Computed values

Calculations on the oxygen vacancy neighboring a scandium substitutional on magnesium in periclase (MgO) (charge 0, spin 1/2, about C2v symmetry) with hybrid DFT (HSE06) yield a net spin on all the Mg atoms of 0.18 electrons, a net spin on all the O atoms of 0.15 electrons and a net spin on all the Sc atoms of 0.67 electrons.